Computed values

compound, symmetry, theory, result
Sr2CeTcO6, "P2_1/c, #14", HSE, computed electronic band gap 2.5 eV
RbKTcF6, P-31c, r²SCAN, ⟨q_Bader⟩(Rb) 0.93 e; ⟨q_Bader⟩(K) 0.92 e; ⟨q_Bader⟩(Tc) 2.40 e; ⟨q_Bader⟩(F) -0.71 e
VN3S2Br2, "P-1, #2", r2SCAN+rVV10, electron effective mass 9.10 m₀
CsPuGeS3, "P2_1/m, #11", r2SCAN+rVV10, atomic volume 30 Å³/atom
scheelite-type NaLaMo2O8, I-4, HSE, computed minimum vertical gap between the valence and conduction bands 5.05 eV; computed band-gap energy (incl. SOC) 4.98 eV
ScSn2, "I4_1/amd, #141", r²SCAN, density of states at the Fermi level 0.47 per eV per atom
Ba2Mg3In5, "P-4m2, #115", r²SCAN, interband contribution to ε2 at 0.5 eV 32; interband contribution to ε2 at 0.75 eV 18; interband contribution to ε2 at 1 eV 18; interband contribution to ε2 at 1.25 eV 21; interband contribution to ε2 at 1.5 eV 22; interband contribution to ε2 at 2 eV 19
SrAg2In5, Immm, r²SCAN, single-crystal elastic constant C44 19.3 GPa; single-crystal elastic constant C55 20.4 GPa; single-crystal elastic constant C66 24.4 GPa
MgB9N, "R-3m, #166", r²SCAN, EFG Vzz (Mg) -2.49 ×10²¹ V/m²; ηQ(Mg) 0.00; magnitude of the Mg quadrupole coupling constant 12.0 MHz; highest Mg NQR frequency 3.59 MHz; EFG Vzz (N) -4.61 ×10²¹ V/m²; ηQ(N) 0.00
Li3Fe3CrO8, C2/m, r2SCAN+U, nearest-neighbour bond length d(Cr–O) 1.90 Å; nearest-neighbour bond length d(Fe–O) 2.00 Å; nearest-neighbour bond length d(Li–O) 2.13 Å
Hf2FePd, "P4/mmm, #123", r²SCAN, Hf-5d N(EF) per eV per Hf atom 0.56; Fe-3d N(EF) per eV per Fe atom 0.42; Pd-4d N(EF) per eV per Pd atom 0.18
SrZnMnF6, "P312, #149", r2SCAN+U, energy above the convex hull 27 meV per atom; density ρ 4.04 g cm⁻³
CmAsO4, "I4_1/a, #88", r²SCAN, total magnetization 0.00 μB per formula unit
Ba4SrSn3O12, "Im-3m, #229", r²SCAN, "abs. cross section per particle volume (small sphere in water, 400–700 nm) 1.5 μm²/μm³; abs. cross section per particle volume (small sphere in water, 700–1350 nm) 7.2 μm²/μm³"
V4O5F7, "P1, #1", HSE, computed minimum vertical gap between the valence and conduction bands 2.84 eV
Tb4Fe3B6, "C2/m, #12", r²SCAN, ⟨q_Bader⟩(Tb) 1.23 e; ⟨q_Bader⟩(Fe) -0.42 e; ⟨q_Bader⟩(B) -0.61 e